{"formula": "CdTe(100) [F4̄3m]/MgO(100) [Fm3̄m]", "xc": "r²SCAN+rVV10 with HSE06 band edges", "valence offset (film less substrate) [eV]": 2.44, "conduction offset (film less substrate) [eV]": -2.96}
{"formula": "Rh₃Sr/Al₂O₃", "xc": "r²SCAN", "remark": "a learned potential made the glass", "work function of the parted electrode [eV]": 2.45, "unrelaxed work of separation [J/m²]": 1.81}
{"formula": "Au(001) deposited on Ga₂O₃(011̄2) (corundum structure)", "xc": "r²SCAN+rVV10 with HSE06 band edges", "electron barrier [eV]": 1.67, "measured": "Au on Ga2O3 (β): Schottky barrier for electrons = 1.71 eV (single crystal, (010) face, 300 K, inhomogeneous barrier, internal photoemission)"}
{"formula": "WAlGe", "sg": "P3212", "xc": "r²SCAN", "shear modulus [GPa]": 126, "Young's modulus [GPa]": 310}
{"formula": "AlAs(110) [F4̄3m]/BaSnO₃(110) [Pm3̄m], coincidence cell 4", "xc": "r²SCAN+rVV10 with HSE06 band edges", "valence offset (film less substrate) [eV]": 2.29, "conduction offset (film less substrate) [eV]": 1.68}
{"formula": "Sr₂In₂O₅(100) [Ima2] with a ScGe₂(010) [Cmcm] overlayer", "xc": "r²SCAN+rVV10", "shortest distance across [Å]": 1.89, "interface dipole [eV]": -0.617}
{"formula": "Sr₂Ge(001) [Pnma]/RuGa₂(010) [Fddd]", "xc": "r²SCAN+rVV10 with HSE06 band edges", "valence offset (film less substrate) [eV]": -0.488, "conduction offset (film less substrate) [eV]": -0.294}
{"formula": "Pnma PdSi(011) on Cmc21 Si2N2O(100)", "xc": "r²SCAN+rVV10", "shortest distance across [Å]": 1.64}
{"formula": "Pnma Ca2Si(011) on Fm-3m BaF2(110)", "xc": "r²SCAN+rVV10", "work of separation [J/m²]": 1.05, "shortest distance across [Å]": 2.25, "interface dipole [eV]": 1.76}
{"formula": "InSb₀.₁₂₅P₀.₈₇₅–Mg₀.₅₆₂₅Zn₀.₄₃₇₅Se heterointerface on a (110) InP substrate", "xc": "HSE06 + spin-orbit coupling", "hole barrier from the first layer into the second [eV]": 1.30, "calculated first layer's gap [eV]": 0.959, "calculated second layer's gap [eV]": 2.79}
{"formula": "Mo₃Zr/Al₂O₃", "xc": "r²SCAN", "remark": "a learned potential made the glass; this method failed a lab check: effective work function on HfO₂", "effective work function [eV]": 3.69}
{"formula": "CsLaCdSe₃", "sg": "Cmcm", "xc": "r²SCAN+rVV10", "density [g/cm³]": 5.15, "energy above competing phases [meV/atom]": -7, "cohesive energy [eV/atom]": 4.06}
{"formula": "YGa₂(101̄1) [P6/mmm] contact on CaMg₂As₂(0001) [P3̄m1], coincidence cell 2", "xc": "r²SCAN+rVV10 with HSE06 band edges", "remark": "this method failed a lab check: a barrier's change between two metals on one substrate", "electron barrier [eV]": 0.932, "hole barrier [eV]": 0.910}
{"formula": "PtSe₂/MoSe₂ bilayer", "xc": "HSE06 with r²SCAN's spin-orbit shift", "calculated lower sheet's gap [eV]": 1.79, "calculated upper sheet's gap [eV]": 1.74}
{"formula": "β-Ga1.75Al0.25O3–β-Al0.5In0.25Ga1.25O3 heterointerface on a (2̄01) β-Ga1.75Al0.25O3 substrate", "xc": "a dielectric-dependent hybrid + spin-orbit coupling", "electron barrier from the first layer into the second [eV]": 0.0825, "calculated first layer's gap [eV]": 5.31, "calculated second layer's gap [eV]": 5.23}
{"formula": "CsAuCl₃(001) [I4/mmm] with a Nb₃B₄(001) [Immm] overlayer", "xc": "r²SCAN+rVV10", "shortest distance across [Å]": 2.31, "interface dipole [eV]": -0.0663}
{"formula": "TiGa₃(001) [I4/mmm] contact on WS₂(0001) [P6₃/mmc]", "xc": "r²SCAN+rVV10 with HSE06 band edges", "remark": "this method failed a lab check: a barrier's change between two metals on one substrate", "electron barrier [eV]": 0.568, "hole barrier [eV]": 0.936}
{"formula": "monolayer SnO/ZrSiSe interface", "xc": "r²SCAN+rVV10 with HSE06 band edges", "remark": "this method failed a lab check: a barrier's change between two contacts, against spectra", "electron barrier [eV]": 2.26, "hole barrier [eV]": 1.73}
{"formula": "Sc₂C(0001) [P3̄m1] contact on Tm₂O₂S(0001) [P3̄m1]", "xc": "r²SCAN+rVV10 with HSE06 band edges", "remark": "this method failed a lab check: a barrier's change between two metals on one substrate; 4f levels left out", "electron barrier [eV]": 0.316, "hole barrier [eV]": 3.82}
{"formula": "Fm-3m PbS(100) on Fm-3m NdN(100)", "xc": "r²SCAN+rVV10", "work of separation [J/m²]": 0.698, "shortest distance across [Å]": 2.54, "interface dipole [eV]": 0.763}
{"formula": "GaSe(0001) [P6̄m2]/BaO₂(110) [I4/mmm], coincidence cell 2", "xc": "r²SCAN+rVV10 with HSE06 band edges", "valence offset (film less substrate) [eV]": -0.221, "conduction offset (film less substrate) [eV]": -2.30}
{"formula": "AgCoO₂(0001) [P6₃/mmc] with an AlTaO₄(010) [Pbcn] overlayer", "xc": "r²SCAN+rVV10", "work of separation [J/m²]": 0.997, "shortest distance across [Å]": 2.09, "interface dipole [eV]": -0.627}
{"formula": "ZnSe(111)B [F4̄3m] with a Ti₂AlN(0001) [P6₃/mmc] overlayer, coincidence cell 2", "xc": "r²SCAN+rVV10", "shortest distance across [Å]": 2.48, "interface dipole [eV]": -0.315}
{"formula": "Cr₃C(010) [Pnma] contact on Ba₄As₂O(101) [I4/mmm], coincidence cell 2", "xc": "r²SCAN+rVV10 with HSE06 band edges", "remark": "this method failed a lab check: a barrier's change between two metals on one substrate", "electron barrier [eV]": -0.139, "hole barrier [eV]": 1.27}
{"formula": "InAs0.6875P0.3125/Al0.625Ga0.375P0.3125Sb0.6875 on InAs0.6875P0.3125(001)", "xc": "HSE06 + spin-orbit coupling", "electron barrier from the first layer into the second [eV]": 0.905, "hole barrier from the first layer into the second [eV]": -0.344, "calculated first layer's gap [eV]": 0.605, "calculated second layer's gap [eV]": 1.17}
{"formula": "Au(001) deposited on Sr-terminated SrHfO₃(101) (orthorhombic perovskite structure)", "xc": "r²SCAN+rVV10", "spacing [Å]": 2.61}
{"formula": "Ru(0001) deposited on HfGeO₄(001) (scheelite structure)", "xc": "r²SCAN+rVV10", "remark": "this method failed a lab check: a work of adhesion's change between two substrates", "work of separation [J/m²]": 1.70, "work of adhesion (at most twice the metal's surface energy) [J/m²]": 1.70, "contact angle [degrees]": 118}
{"formula": "Nb(110) deposited on BeO(101̄0) (wurtzite structure)", "xc": "r²SCAN+rVV10", "spacing [Å]": 2.37}
{"formula": "CaPtO₃(001) [Cmcm] with a PbTe(100) [Fm3̄m] overlayer", "xc": "r²SCAN+rVV10", "shortest distance across [Å]": 2.19}
{"formula": "PbS(100) [Fm3̄m] with a ScSi(111) [Cmcm] overlayer", "xc": "r²SCAN+rVV10", "shortest distance across [Å]": 2.31, "interface dipole [eV]": 0.590}
{"formula": "yttrium(III) telluride (Y₂Te₃)", "sg": "R3̄m", "xc": "r²SCAN+D4", "volume [Å³/atom]": 35.0}
{"formula": "PrNbO₄(010) [C2/c]/TiO₂(100) [P4₂/mnm]", "xc": "r²SCAN+rVV10 with HSE06 band edges", "remark": "4f levels left out", "valence offset (film less substrate) [eV]": -0.373, "conduction offset (film less substrate) [eV]": 1.49}